Calculated properties

CaV2Ga4 intermetallic (space group I4/mmm) by DFT-LDA -> mean density of states in a window of roughly ±0.4 eV centred on EF 0.707 states/eV per atom